Simulation summary

| Formula | Case | Method | Hydrogen–nitrogen distance for the bond that the reaction forms [angstrom] | Bond order (Mayer) of the H–N bond formed on going from reactants to products |
|---|---|---|---|---|
| encounter complex in the gas-phase protolytic reaction of SiH3N(CH3)2 with CH3C(O)OH yielding SiH3OC(CH3)(O) and HN(CH3)2 | multiplicity = 1 | ωB97X-D3(BJ) | 1.76 | 0.11 |